DFT results

We ran HISS on H_i in a-Al-Sn-Zn-O (Al:Sn:Zn = 1:2:4) (mean over sites) (remark: a learned potential made the glass; not checked against measurements; some of its traps are shallow in r2SCAN, and may ionise in a larger cell) and found that its transition level ε(+1/−1) measured down from the CBM is 0.05 eV.

We ran HSE06 hybrid DFT on an O vacancy in amorphous In-Sn oxide (In:Sn = 5:1) (mean over 5 sites with 2 In + 1 Sn around the O site) (remark: a learned potential made the glass; not checked against measurements; the RPA puts such levels lower in energy; some of its traps are shallow in r2SCAN, and may ionise in a larger cell; leaves out sites that trap nothing; at some sites another trap is over 1 eV lower) and found that its transition level ε(+2/0) measured down from the CBM is -0.66 eV.